Computed values

crystal, case, theory, remark, result
"the aqueous conversion of [Cu(CH2N5)2(H2O)3] (square pyramidal, doublet, ligand bound by 2 ring N) to [Cu(CH2N5)2(H2O)2] (square planar, doublet, ligand bound by 2 ring N)", "balanced by liquid water; ligand, in any protonation state: 5-aminotetrazolate", PBE0-D3(BJ)/SMD//B3LYP-D4 with no outer waters, not checked against measurements, standard Gibbs energy change at 25 °C 5.2 kJ/mol
bare Cu(111) surface, "reaction C3H7Cl2Si* → C3H7* + Cl2Si* at a full inhibitor layer of trichloro(propyl)silane (bound by Si(nPr)Cl3 → SiC3H7Cl2* + Cl*; 2.0 per nm²), 1.48 nm² supercell", RPBE//r2SCAN+rVV10, r2SCAN+rVV10 missed its lab check on layers' densities and losses; an unconfirmed saddle, activation barrier 1.69 eV
gas-phase ion-pair formation e⁻ + MoCp(CO)2 → Mo(CO)2⁺ + Cp⁻ + e⁻, -, ωB97M-V//ωB97X-D3(BJ), not checked against measurements; far from the other functionals, thermochemical threshold energy at 0 K 9.32 eV
polar orthorhombic (Pca21) HfO2 with Sc on 3.12% of the cation sites and F on 1.56% of the anion sites, "stress-free, one quasi-random Hf31ScO63F cell", LDA, not checked against measurements, Hill bulk modulus 237 GPa; Hill shear modulus 119 GPa
"TiN(111), with a full layer of O in the places of the next N, and H on one O in three", "reaction OH* + AcOH → OAc* + H2O (AcOH = acetic acid), 0.93 nm² cell, gas at 10 Pa", transition-state theory on optB88-vdW//r2SCAN+rVV10, not checked against measurements, Arrhenius activation energy of desorption of the gaseous product (250 °C) 0.68 eV; log10 of the rate constant of desorption of the gaseous product in s⁻¹ (250 °C) 9.0
Ta substituting for Si at the Σ11 (113)[1-10] symmetric tilt grain boundary in fluorite CoSi2, solute concentration per unit boundary area: 1.07 nm⁻², PBEsol, not checked against measurements, segregation energy from the same sort of site in bulk CoSi2 (negative if bound) (most stable site) -0.52 eV
gaseous CH3CHOH, -, ωB97M-V//ωB97X-D3(BJ), not checked against measurements; the ion is at best metastable, adiabatic electron affinity -0.29 eV
gas-phase dissociative ionization e⁻ + SiCl(NHMe) → Si(NHMe)⁺ + Cl + 2 e⁻, -, r2SCAN-D4//ωB97X-D3(BJ), not checked against measurements, thermochemical threshold energy at 0 K 11.29 eV